Calculated properties

isolated Zn adatom on Ta(110) by PBEsol (remark: the same calculation in r2SCAN+rVV10 missed its lab check on metal adatoms) → atomic adsorption energy with respect to the isolated atom (negative means binding) -1.841 eV